Compound & Symmetry & System & Functional & Result \\
\hline
tetragonal EuCo2Si2 & I4/mmm, no. 139 & (001) plane strained biaxially by -3% & LDA (VWN) & max. atomic spin moment m_s 6.537 μ_B \\
rhombohedral SnSiGe2 & R3m, no. 160 & +1.2% strain applied along the [0001] axis & PET-MAD-S 1.6 (machine-learned potential) & atomic volume 25 A^3/atom \\
cubic Cs3Sb & Fm-3m & - & GGA-PBEsol & atomic volume 46 A^3/atom \\
monoclinic Ti3SiO8 & C2/m, no. 12 & (001) plane strained biaxially by -1% & rigid-ion Morse (force field) & atomic volume 10 A^3/atom \\